First-principles data

| Compound | System | Theory | Result |
|---|---|---|---|
| second transition state in the aqueous cleavage of the Si-Ge bond of Si(OSiH3)2(GeH3)-GeH3 (a cluster model of SiGe under its native oxide) by water | 3 further explicit waters, in pure water, direct path with no adduct; at this point: H transfer | B3LYP-D4/C-PCM | silicon–germanium separation along the bond to the leaving group 4.396 angstrom; magnitude of the imaginary wavenumber 721 1/cm |
| the first intermediate in the aqueous cleavage of the Si-Ge bond of SiH(GeH3)2-GeH3 (a cluster model of SiGe) by HF2⁻ | 3 further explicit waters, etchant at 1 mol/L, associative path; at this point: adduct | B3LYP-D4/C-PCM | silicon–germanium separation along the bond to the leaving group 2.394 angstrom; internuclear separation R(Si–F) of the new bond 1.868 angstrom; angle between the newly bound group and the leaving group at the reaction center 92 degrees |
| first intermediate in the aqueous cleavage of the Si-Ge bond of SiH2(OH)-GeH3 (a cluster model of SiGe) by F⁻ | 3 further explicit waters, etchant at 1 mol/L, associative path; at this point: adduct | B3LYP-D4/C-PCM | silicon–germanium separation along the bond to the leaving group 2.408 angstrom; internuclear separation R(Si–F) of the new bond 1.867 angstrom; angle between the newly bound group and the leaving group at the reaction center 86 degrees |
| the intermediate in the aqueous oxidation of the Si-Ge bond of Si(GeH3)(OH)2-GeH3 (a cluster model of SiGe) by ClO⁻ | 3 further explicit waters, etchant at 1 mol/L, multistep oxidation; at this point: adduct | B3LYP-D4/C-PCM | silicon–germanium separation along the bond to the leaving group 2.433 angstrom |
| TS2 for aqueous Si–Ge hydrolysis of SiHF2-GeH3 (SiGe cluster model) by H2O | 3 further explicit waters, in pure water, associative path; at this point: Si-Ge breaks and 2 H transfers | B3LYP-D4/C-PCM | silicon–germanium separation along the bond to the leaving group 3.285 angstrom; magnitude of the imaginary wavenumber 91 1/cm |
| first transition state in the aqueous cleavage of the Si-Ge bond of SiH2(GeH3)-GeH3 (a cluster model of SiGe) by HO2⁻ (keeping its O-O bond) | 3 further explicit waters, etchant at 1 mol/L, associative path; at this point: Si-O forms | B3LYP-D4/C-PCM | silicon–germanium separation along the bond to the leaving group 2.395 angstrom; magnitude of the imaginary wavenumber 80 1/cm; silicon–oxygen separation along the forming bond 2.286 angstrom; ∠(incoming group···central atom–leaving group) 81 degrees |
| fourth transition state in the aqueous cleavage of the Si-Ge bond of Si(GeH3)2F-GeH3 (a cluster model of SiGe) by F⁻ | 3 further explicit waters, etchant at 1 mol/L, associative path; at this point: H transfer | B3LYP-D4/C-PCM | silicon–germanium separation along the bond to the leaving group 4.248 angstrom; magnitude of the imaginary wavenumber 1193 1/cm |
| TS1 for Si-Ge cleavage of Si(GeH3)3-GeH3 (SiGe cluster model) by aqueous F⁻ | 3 further explicit waters, etchant at 1 mol/L, associative path; at this point: Si-F forms | B3LYP-D4/C-PCM | silicon–germanium separation along the bond to the leaving group 2.391 angstrom; magnitude of the imaginary wavenumber 83 1/cm; silicon–fluorine separation along the forming bond 2.131 angstrom; ∠(incoming group···central atom–leaving group) 82 degrees |
| first saddle point along the Si–Ge bond-breaking path for SiH(SiH3)2-GeH3 (SiGe cluster model) + H2O in the aqueous phase | 3 further explicit waters, in pure water, direct path with no adduct; at this point: Si-O forms and Si-Ge breaks | B3LYP-D4/C-PCM | silicon–germanium separation along the bond to the leaving group 3.015 angstrom; magnitude of the imaginary wavenumber 48 1/cm; silicon–oxygen separation along the forming bond 1.763 angstrom; ∠(incoming group···central atom–leaving group) 81 degrees |
| first intermediate in the aqueous cleavage of the Si-Ge bond of SiH(GeH3)(SiH3)-GeH3 (a cluster model of SiGe) by F⁻ | 3 further explicit waters, etchant at 1 mol/L, associative path; at this point: adduct | B3LYP-D4/C-PCM | silicon–germanium separation along the bond to the leaving group 2.393 angstrom; internuclear separation R(Si–F) of the new bond 1.921 angstrom; angle between the newly bound group and the leaving group at the reaction center 91 degrees |
| the third transition state in the aqueous cleavage of the Si-Ge bond of SiH2(GeH3)-GeH3 (a cluster model of SiGe) by NH2O⁻ | 3 further explicit waters, etchant at 1 mol/L, associative path; at this point: Si-O forms and H transfer | B3LYP-D4/C-PCM | silicon–germanium separation along the bond to the leaving group 4.174 angstrom; magnitude of the imaginary wavenumber 1348 1/cm; silicon–oxygen separation along the forming bond 1.946 angstrom; ∠(incoming group···central atom–leaving group) 44 degrees |
| third transition state in the aqueous cleavage of the Si-Ge bond of Si(OSiH3)2(GeH3)-GeH3 (a cluster model of SiGe under its native oxide) by HF | 3 further explicit waters, etchant at 1 mol/L, associative path; at this point: H transfer | B3LYP-D4/C-PCM | silicon–germanium separation along the bond to the leaving group 4.248 angstrom; magnitude of the imaginary wavenumber 478 1/cm |
| the third intermediate in the aqueous cleavage of the Si-Ge bond of Si(GeH3)2F-GeH3 (a cluster model of SiGe) by F⁻ | 3 further explicit waters, etchant at 1 mol/L, associative path; at this point: with the bond broken and a new group on the center | B3LYP-D4/C-PCM | silicon–germanium separation along the bond to the leaving group 5.700 angstrom; internuclear separation R(Si–O) of the new bond 2.075 angstrom; angle between the newly bound group and the leaving group at the reaction center 43 degrees |
| third saddle point along the reaction coordinate for Si–Ge cleavage by OH⁻ in water (SiGe modeled as a SiH(OH)2-GeH3 cluster) | 3 further explicit waters, etchant at 1 mol/L, associative path; at this point: H transfer | B3LYP-D4/C-PCM | silicon–germanium separation along the bond to the leaving group 4.102 angstrom; magnitude of the imaginary wavenumber 1361 1/cm |
| first transition state for cleavage of the Si–Ge bond in the SiGe cluster model SiH(OH)2-GeH3 by HF2⁻ in aqueous solution | 3 further explicit waters, etchant at 1 mol/L, associative path; at this point: Si-F forms | B3LYP-D4/C-PCM | silicon–germanium separation along the bond to the leaving group 2.387 angstrom; magnitude of the imaginary wavenumber 83 1/cm; silicon–fluorine separation along the forming bond 2.311 angstrom; ∠(incoming group···central atom–leaving group) 78 degrees |
| the second intermediate in the aqueous cleavage of the Si-Ge bond of Si(GeH3)F2-GeH3 (a cluster model of SiGe) by HF2⁻ | 3 further explicit waters, etchant at 1 mol/L, associative path; at this point: adduct | B3LYP-D4/C-PCM | silicon–germanium separation along the bond to the leaving group 2.480 angstrom |